Computed values

HISS predicts that a slab model of the (001) surface of TaV5W6 (≈13-Å-thick layer, film plane {110} in the underlying cubic frame) has a work function of 5.08 eV. HSEsol predicts that a two-dimensional (2D) nanosheet of niobium ditelluride (P-6m2, no. 187) (3-layer) has a work function of 5.35 eV. TASK gives a (101) slab of Zr4FeAg (P4/mcc, no. 124) (8.4 Å slab) a work function of 2.98 eV. HSE06 hybrid DFT predicts that the (111) surface of ZrCd3 (Pm-3m) (7.5 Å film) has a work function of 3.74 eV. r2SCAN meta-GGA predicts that a (110) slab of Y4NbN5 (I4, no. 79) (10.6 Å slab) has a work function of 2.22 eV. HSE06 hybrid DFT gives a (010) slab of MgRhSi2 (Cmcm, no. 63) (8.9 Å slab) a work function of 3.53 eV. optB86b-vdW+SOC predicts that a slab model of the (001) surface of NbRh (about 11 Å thick, with vanadium in place of the outermost niobium) has a work function of 4.62 eV. r2SCAN+SOC gives a (101) slab of Ti4IrRh (P4/mmm, no. 123) (8.7 Å slab) a work function of 3.27 eV. r2SCAN meta-GGA predicts that the (0001) surface of Fe6Ga (R-3m) (5.7 Å film) has a work function of 3.84 eV. r2SCAN+SOC gives the (100) surface of Mg2Ru2Sn (P4/mbm) (6.6 Å film) a work function of 3.89 eV. vdW-DF3-opt1 predicts that the (110) surface of Y5CuTe4 (I4/m) (20.1 Å film) has a work function of 3.67 eV. r2SCAN+SOC gives the (10-11) surface of PdAu2 (R-3m) (3.7 Å film) a work function of 5.11 eV. r2SCAN+SOC predicts that a (311) slab of gold (Im-3m, no. 229) (3.4 Å slab) has a work function of 5.19 eV. Experimentally, Au (Fm-3m) has a work function of 5.2 eV (polycrystal). r2SCAN meta-GGA gives a (100) slab of Pt4Pd3Sb (I4/mmm, no. 139) (7.9 Å slab) a work function of 5.11 eV. AM05 predicts that a slab model of the (100) surface of BaCoSi2 (thickness: approx. 10 Å, indexing: ordered cell, substitution: La for outermost Ba) has a work function of 3.33 eV. HSE06 hybrid DFT gives a (110) slab of MnFe8 (I4/mmm, no. 139) (11.8 Å slab) (remark: doubtful) a work function of 5.14 eV.